DFT (r2SCAN) run on Ba4PdAu3 (space group Pmm2, no. 25) finished: nearest neighbours (Pd–Au) = 3.00 Å, nearest neighbours (Au–Au) = 3.09 Å, nearest neighbours (Ba–Pd) = 3.33 Å, nearest neighbours (Ba–Au) = 3.38 Å
r2SCAN+rVV10 run on KAmPo2 (space group R-3m, no. 166) finished: nearest neighbours (Am–Po) = 3.24 Å, nearest neighbours (K–Po) = 3.57 Å
r2SCAN+rVV10 run on CsK2Pt3P2 (space group R-3m, no. 166) finished: nearest neighbours (Pt–P) = 2.34 Å, nearest neighbours (K–P) = 3.26 Å, nearest neighbours (Cs–K) = 3.67 Å
r2SCAN+rVV10 run on CaLaCuTeSe2 (space group Cmcm, no. 63) finished: nearest neighbours (Cu–Se) = 2.45 Å, nearest neighbours (Cu–Te) = 2.64 Å, nearest neighbours (La–Se) = 2.98 Å, nearest neighbours (Ca–Se) = 3.02 Å
DFT (r2SCAN) run on LaY2 (space group C2/m, no. 12) finished: nearest neighbours (Y–Y) = 3.54 Å, nearest neighbours (La–La) = 3.57 Å
r2SCAN+U run on MgCrP2O7 (space group C2, no. 5) finished: nearest neighbours (P–O) = 1.50 Å, nearest neighbours (Mg–O) = 1.99 Å, nearest neighbours (Cr–O) = 2.08 Å
DFT (r2SCAN) run on La3In4Al2 (space group C2/m, no. 12) finished: nearest neighbours (In–Al) = 2.76 Å, nearest neighbours (La–In) = 3.31 Å
DFT (r2SCAN) run on Ba2Pt12Ga7 (space group P-6) finished: nearest neighbours (Pt–Ga) = 2.45 Å, nearest neighbours (Ba–Pt) = 3.26 Å
DFT (r2SCAN) run on FeNiPt2 (space group Cmmm, no. 65) finished: nearest neighbours (Fe–Pt) = 2.65 Å, nearest neighbours (Ni–Pt) = 2.65 Å
DFT (r2SCAN) run on BaIrCu2 (space group R-3m, no. 166) finished: nearest neighbours (Ir–Cu) = 2.50 Å, nearest neighbours (Ba–Cu) = 3.00 Å
r2SCAN+U run on ZnMo2O4 (space group P1, no. 1) finished: nearest neighbours (Zn–O) = 1.86 Å, nearest neighbours (Mo–O) = 2.09 Å
DFT (r2SCAN) run on FeIr8 (space group I4/mmm, no. 139) finished: nearest neighbours (Ir–Ir) = 2.69 Å, nearest neighbours (Fe–Ir) = 2.70 Å
DFT (r2SCAN) run on CrPS (space group P213, no. 198) finished: nearest neighbours (P–S) = 2.15 Å, nearest neighbours (Cr–P) = 2.44 Å
DFT (r2SCAN) run on Ti6VTe2 (space group P-62m) finished: nearest neighbours (Ti–V) = 2.51 Å, nearest neighbours (Ti–Te) = 2.80 Å
r2SCAN+rVV10 run on Ca2SiTe4 (space group Pnma, no. 62) finished: nearest neighbours (Si–Te) = 2.50 Å, nearest neighbours (Ca–Te) = 3.11 Å
DFT (r2SCAN) run on Hf2CuBi (space group P21/m, no. 11) finished: nearest neighbours (Hf–Cu) = 2.66 Å, nearest neighbours (Cu–Bi) = 2.70 Å
r2SCAN+rVV10 run on GaC3NH12 (space group R3m, no. 160) finished: nearest neighbours (H–C) = 1.09 Å, nearest neighbours (N–C) = 1.47 Å, nearest neighbours (H–Ga) = 1.56 Å
r2SCAN+rVV10 run on C34H28N4 (space group C2/m, no. 12) finished: nearest neighbours (C–H) = 1.08 Å, nearest neighbours (C–N) = 1.15 Å, nearest neighbours (C–C) = 1.36 Å
DFT (r2SCAN) run on ErP3O9 (space group Cc, no. 9) finished: nearest neighbours (P–O) = 1.48 Å, nearest neighbours (Er–O) = 2.20 Å
DFT (r2SCAN) run on Zr4SnSi (space group P4/mcc, no. 124) finished: nearest neighbours (Si–Si) = 2.77 Å, nearest neighbours (Sn–Sn) = 2.77 Å, nearest neighbours (Zr–Si) = 2.82 Å
DFT (r2SCAN) run on Y4Se3S (space group Cmmm, no. 65) finished: nearest neighbours (Y–S) = 2.71 Å, nearest neighbours (Y–Se) = 2.86 Å
DFT (r2SCAN) run on AgCdRhCl6 (space group P-31c, no. 163) finished: nearest neighbours (Rh–Cl) = 2.36 Å, nearest neighbours (Cd–Cl) = 2.63 Å, nearest neighbours (Ag–Cl) = 2.75 Å
DFT (r2SCAN) run on Ta3Mo7 (space group C2/m, no. 12) finished: nearest neighbours (Mo–Mo) = 2.75 Å, nearest neighbours (Ta–Mo) = 2.76 Å
r2SCAN+U run on Na2InMoF8 (space group Cmmm, no. 65) finished: nearest neighbours (In–F) = 2.02 Å, nearest neighbours (Mo–F) = 2.03 Å, nearest neighbours (Na–F) = 2.23 Å